Simulation summary

hybrid DFT (HSE06) gives N_{O}–v_{Mg} in MgO (charge 0, spin 1/2, about Cs symmetry, nucleus: Mg with 5 O at 1.96 to 2.14 Å and 1 N at 2.10 Å, 2.1 Å from the atom with the most spin) (remark: this charge is never the stable one; the isotropic part lacks core polarization) a principal ²⁵Mg hyperfine value (smallest in size) of 2.75 MHz, a principal ²⁵Mg hyperfine value (middle in size) of 6.50 MHz and a principal ²⁵Mg hyperfine value (largest in size) of 6.75 MHz.